When the (110) surface of Na3Bi in Fm-3m (13.4 Å film) is calculated with SevenNet-l3i5+D3(BJ) (machine-learned potential), the surface energy σ is 0.44 J m⁻².
When the (110) facet of L10 FePd (9.4 Å film) is calculated with PBEsol, the surface energy σ is 2.19 J m⁻².
We ran LAK on the (101) facet of tetragonal TlGaTe2 in #140 (7.9 Å film) (remark: doubtful: it includes the strain energy of another functional's geometry) and found that its surface energy σ is 0.29 J m⁻².
We ran PBEsol on the (10-10) surface of Au2CuSn3 in P-3m1 (7.4 Å film) and found that its surface energy σ is 0.81 J m⁻².